DFT results

formula & case & theory & remark & adsorption energy (negative if bound) [eV] \\
\hline
1,3-dimethylimidazol-2-ylidene adsorbed on amorphous SiO2 with 4.1 Si-CH3 per nm² & coverage 0.69 per nm², intact & HSE06-D3//r²SCAN+rVV10 & not checked against measurements; one small patch, and a learned potential made the glass & -1.07 \\
adsorbed HF on amorphous Al$_{2}$O$_{3}$ at an OH coverage of 7.2 groups per nm² & coverage 0.90 per nm², intact & ωB97M-V//r²SCAN+rVV10 & not checked against measurements; one small patch, and a learned potential made the glass; the surface is metastable, as it has a lower form; at best metastable, as a reacted form is lower in r2SCAN+rVV10 & -0.80 \\